First-principles data

GeS8V4 (F-43m) by r²SCAN (remark: the magnetic order is undecided) -> net magnetic moment μ 0.00 Bohr magnetons per atom
Al3HO5 (Cc) by r²SCAN -> ΔE_f -2.91 eV atom⁻¹